HfNi$_{12}$Zn$_{2}$Ga [No. 123] was studied in r2SCAN meta-GGA, where its bulk modulus K equals 196 GPa.

BiMnSe$_{2}$ [No. 166] was studied in r2SCAN+rVV10, where its V$_{zz}$ at the Bi nucleus equals 54.2 ×10²¹ V/m², its Bi-site field-gradient asymmetry parameter equals 0.00, its absolute value of eQV_zz/h at the bismuth nucleus equals 553 MHz, its frequency of the uppermost Bi NQR line equals 92.1 MHz, its V$_{zz}$ at the Mn nucleus equals -0.43 ×10²¹ V/m² and its Mn-site field-gradient asymmetry parameter equals 0.00.